Task: estimate the r2SCAN+rVV10 result for the reaction O-H* + O-SiH3* → (O)2SiH2* + H2 (later ligand exchange; following O-H* + SiH3(NiPr2) → O-SiH3* + HNiPr2; the grafted Si is bonded to one O of the surface) on α-cristobalite SiO2(101) with 4.9 single silanols per nm² (1.63 nm² cell).
Answer: ΔE_ZPE for the activation barrier -0.07 eV and zero-point energy correction to ΔE, products separated -0.19 eV